Q: What does transition-state theory on HSE06-D3(BJ)//r2SCAN+rVV10 give for the reaction Te (adatom) + Si (top layer) → Te (top layer) + Si (adatom) (an adatom's exchange into the top layer) on clean strained-Si (001) surface (2×1, +3.0% in-plane strain) (2.51 nm² supercell) (remark: not checked against measurements; a bare dimer is flat rather than buckled in some state; its electronic state is in doubt; on this stretched face a flat dimer may be lower)?
A: The log10 k_IS→TS (k in s⁻¹, IS = start of the path) at 400 °C is 0.6, the log10 k_IS→TS (k in s⁻¹, IS = start of the path) at 600 °C is 3.4, the log10 k_IS→TS (k in s⁻¹, IS = start of the path) at 800 °C is 5.2 and the log10 k_IS→TS (k in s⁻¹, IS = start of the path) at 1000 °C is 6.5.

Task: estimate the PBE0-D3(BJ)//ωB97X-D3(BJ) result for gaseous [NbF5]2 (name: niobium pentafluoride dimer) (remark: not checked against measurements).
Answer: vertical IE 14.25 eV, IE_ad 12.75 eV, vertical electron affinity EA_v 2.32 eV, adiabatic EA 2.86 eV and first VDE of the corresponding monoanion 3.85 eV